Task: estimate the r²SCAN with a full core hole result for an O atom (neighbours In at 2.09 Å (which has 6 O), In at 2.10 Å (6 O), In at 2.13 Å (5 O)) in amorphous indium gallium oxide with an atomic In:Ga ratio of 1:1 (melt-quench model no. 3, without defects, 1 eV smearing, energy calibration from the experimental ZnO peak position) (remark: such values missed their lab check; a learned potential made the glass).
Answer: leading-edge position of the O K-edge XAS at σ_abs = 0.25 Mb 531.38 eV, centre of gravity of the oxygen K-edge X-ray absorption spectrum over 528–548 eV 538.35 eV, O K-edge XAS peak position (1st of 3 peaks) 533.0 eV, E_peak (O K-edge XAS, 2nd of 3 peaks) 536.4 eV and position of the 3rd of 3 oxygen K-edge X-ray absorption peaks 539.5 eV